DFT-r2SCAN gives Ca2Ge2O6(O2) (P-1) a mass density of 3.52 g cm⁻³, an E_compound − E_competing phases of 85 meV atom⁻¹ and a crystal binding energy relative to isolated atoms of 4.92 eV atom⁻¹.

DFT-r2SCAN predicts that potassium magnesium titanium telluride (K4MgTi4Te9) (P3m1, No. 156) (remark: the magnetic order is undecided) has a maximum local magnetic moment of 0.97 Bohr magnetons, a Js of 0.08 T and an energy of the lowest non-ferromagnetic order relative to the ferromagnetic state of 0.0 meV per magnetic atom.

r²SCAN+U gives aluminum vanadium oxide (Al2VO4) (P21/m, No. 11) a maximum local magnetic moment of 2.09 Bohr magnetons, a Js of 0.00 T and an energy of the lowest non-ferromagnetic order relative to the ferromagnetic state of -284 meV per magnetic atom.

a test of r²SCAN+U's magnetic order (no splitting calculated) gives vanadium oxide (V3O5) (C2/c, No. 15) (remark: not an altermagnet) an average altermagnetic spin splitting (HSE06) of 0.000 eV.